Computed values

* amorphous Al2O3 surface at a coverage of 7.2 F atoms per nm², Cl atom (bonded to Si, and to Al of the surface) of intact adsorbed SiMe3Cl, surface concentration Γ = 0.90 nm⁻²: r2SCAN ΔSCF on r2SCAN+rVV10 geometries (remark: its lab check passed, but had no case like this; one small patch, and a learned potential made the glass; the surface is metastable, as it has a lower form) core-level Cl 2p3/2 binding energy (from the vacuum level of the adsorbate-free surface, calibrated to one measured line) 206.50 eV
* MgF2(110) slab, reaction Mg* + 2 F* + Hacac(g) → Mg vacancy + MgF(acac)(g) + HF(g) at a top Mg atom (originally bonded to 5 F), 1.58 nm² supercell: HSE06-D3(BJ)//r2SCAN+rVV10 (remark: r2SCAN+rVV10 missed its lab check on which materials etch) overall reaction energy per atom removed 5.04 eV
* W (space group Im-3m, cubic), under [100] uniaxial compressive stress: DFT-r2SCAN transverse strain (along [010], at 10.9% compressive strain) 4.0 %, transverse strain (along [010], at 12% compressive strain) 4.8 %, transverse strain (along [010], at 14% compressive strain) 7.1 %
* HF on the bare In2O3(111) surface, bixbyite structure, coverage 0.56 per nm², reacted: split into F (on In) and H (on O), 1 F-H bond opened: HSE06-D3//r2SCAN+rVV10 (remark: not checked against measurements; other products may be lower) reactive adsorption energy from the gas (negative if exothermic) -1.99 eV